Computed values

Compound & System & Functional & Remark & Result \\
\hline
the reaction SiH4* + I* → SiH3* + HI* on Si-terminated hexagonal MoSi2(10-11) & - & harmonic transition-state theory on rev-vdW-DF2 & this method missed its lab check on barriers; the surface itself rearranges; only an estimate, as no saddle converged & 200 °C forward rate constant per site at unit coverages, log10(k/s⁻¹) -3.4; 300 °C forward rate constant per site at unit coverages, log10(k/s⁻¹) -0.8; 400 °C forward rate constant per site at unit coverages, log10(k/s⁻¹) 0.9; log10(k$_{rev}$/s⁻¹) at 300 °C, per site at unit coverages 5.8 \\
one additional O atom incorporated in an amorphous Ta$_4$N$_5$ matrix & arithmetic mean over the sampled cells, lowest-energy position & r2SCAN & a most stable site has a host atom moved to another place, and a lower one may have been missed; a learned potential made the glass & N$_c$ of O 3.7 \\
gaseous ZnH(SMe) & name: hydrido(methanethiolato)zinc & binary-encounter-Bethe (BEB) theory on G0W0 levels//ωB97X-D3(BJ) & not checked against measurements & Maxwellian electron-impact ionization rate coefficient at T$_e$ = 2 eV 4.5e-16 m³/s; Maxwellian electron-impact ionization rate coefficient at T$_e$ = 3 eV 3.2e-15 m³/s; Maxwellian electron-impact ionization rate coefficient at T$_e$ = 5 eV 1.8e-14 m³/s; Maxwellian electron-impact ionization rate coefficient at T$_e$ = 10 eV 8.3e-14 m³/s \\
monoclinic hafnium oxide & hafnium-site lead, charge -1, spin 1/2, about C1 symmetry, nucleus: O with 2 Hf at 2.02 to 2.04 Å and 1 Pb at 2.29 Å, 2.29 Å from the atom with the most spin & r2SCAN on HSE06 geometries & this charge is never the stable one; in a test radical the isotropic part was over 25% off the all-electron value & ¹⁷O isotropic hyperfine coupling constant -24.3 MHz; axial component of the ¹⁷O hyperfine tensor, (A∥ − A$_{iso}$)/2 -10.2 MHz \\